Calculated properties

IrCo2(11-20) (P-3m1, trigonal), slab thickness = 6.6 Å | MACE-MPA-0 (machine-learned potential) | E_surf 2.42 J m-2
ordered KMg0.5Zn0.5F3 (Fm-3m, cubic) | GGA-PBE | density ρ 3.423 g/cm3 | mean NN distance 2.197 Å | cell length a 8.178 Å | average nearest-neighbor distance around Mg (CN = 6) 2.016 Å | average nearest-neighbor distance around Zn (CN = 6) 2.073 Å
B2NP(11-20) (R3m, rhombohedral), slab thickness = 5.8 Å | r²SCAN | VBM depth below vacuum 5.55 eV
YGa2, thin (11-20)-oriented layer, ≈8 Å thick, Ga → Si substitution at the outermost Ga sites | GGA-PBE (remark: doubtful) | DOS near EF (about ±0.2 eV) 0.452 states/eV per atom
B2 cobalt monoaluminide(110) (Pm-3m, cubic), slab thickness = 6.0 Å | GGA-PBEsol | E_surf 2.46 J m-2
vanadium(III) nitride (VN) (P6_3/mmc, hexagonal), (10-10) surface, slab thickness = 4.8 Å | r²SCAN | DOS near EF (about ±0.2 eV) 0.858 states/eV per atom
Ba2Ca5 (C2/m) | PET-OMat-S (machine-learned potential) | lowest optical phonon frequency at Γ (imaginary shown as negative) 35.31 cm^-1
Mo3Ag2(100) (C2/m, monoclinic), slab thickness = 13.6 Å | GGA-PBEsol | E_surf 2.81 J m-2